Computed values

Within PBE+D3(BJ), a neutral Bi vacancy (site 2 of 3) in Bi3SbSTe5 in P1 (30-atom cell) (remark: doubtful: the moment doesn't fit the electron count, so bands are partly filled on this k-mesh) is found to have a net spin moment of the cell of 0.636 μB and a largest spin moment on one atom of 0.098 μB.

Oxygen substituting for nitrogen (O_N) in BC2N in P2221, orthorhombic (biaxial ε∥ = -0.8% on (010), doping level 1/8) was studied in r2SCAN, where its net spin moment of the cell equals 0.969 μB and its largest spin moment on one atom equals 0.174 μB.

Neutral tellurium on the bismuth site (Te_Bi) in a sheet of MnBi2Te4 (simulation box of 28 atoms) was studied in PBEsol, where its net spin moment of the cell equals 19 μB and its largest spin moment on one atom equals 4.015 μB.

Boron substituting for tin (B_Sn) in Mg2SnGeO6 in R3, rhombohedral (1 out of 4) was studied in LAK, where its net spin moment of the cell equals 1 μB and its largest spin moment on one atom equals 0.244 μB.

Within RPBE, antimony substituting for silicon (Sb_Si) in beta-Si3N4 (1 out of 12) (remark: doubtful) is found to have a net spin moment of the cell of 0.500 μB and a largest spin moment on one atom of 0.073 μB.

A neutral aluminum monovacancy (V_Al) (site 3 of 3) in InAl3O6 in R3, rhombohedral (simulation box of 40 atoms) was studied in PBE+D4, where its net spin moment of the cell equals 3 μB and its largest spin moment on one atom equals 0.402 μB.

Within PBE, a neutral Al-on-As antisite (site 3 of 4) in Ga5AlAs6 in R3 (48-atom cell) (remark: doubtful) is found to have a net spin moment of the cell of 0.491 μB and a largest spin moment on one atom of 0.042 μB.

Within LDA, barium substituting for cesium (Ba_Cs) in alpha-CsCl (with 25% barium) (remark: doubtful: a missing or small moment may come from starting with too little spin, or none) is found to have a net spin moment of the cell of 0.000 μB and a largest spin moment on one atom of 0.000 μB.